Calculated properties

The (010) surface of Hg3STe2 (Imm2) (6.7 Å film) was studied in HSEsol, where its calculated band gap equals 1.47 eV. Within vdW-DF, a neutral V_Pt center (next to 4 In, 6 Pd and 2 Pt) in InPdPt (C2/m, No. 12) (relative to the pure elements, supercell of 36 atoms) (remark: doubtful: it includes the strain energy of another functional's geometry) is found to have a defect formation energy of 0.29 eV. A Br_C center in B1 HfC (site fraction 1/16) was studied in GAM, where its density of states within about 0.4 eV of the Fermi level equals 0.221 states/eV per atom. Within r²SCAN+rVV10, Ni substituting for Rh in a sheet of RhAlCl6 (1 in 4) is found to have a work function of 7.22 eV. Within r2SCAN, the (001) face of SnSr2 (Pnma, No. 62) (15.0 Å thick film) is found to have an electron affinity of 2.24 eV. Within AM05, the (100) face of GaRhRuTa (I-4m2, No. 119) (6.2 Å thick film) (remark: doubtful: it includes the strain energy of another functional's geometry) is found to have a surface energy of 2.75 J/m2. A film with its surfaces parallel to the (100) planes of SnNi2LaP (thickness: approx. 11 Å, indexing: ordered cell, substitution: Ce for outermost La) was studied in PBEsol, where its net moment equals 0.05 μB/atom. A neutral Ag vacancy in AgCu9 (Cmmm) (50-atom cell, Cu-rich) was studied in PBEsol, where its defect formation energy equals 1.48 eV.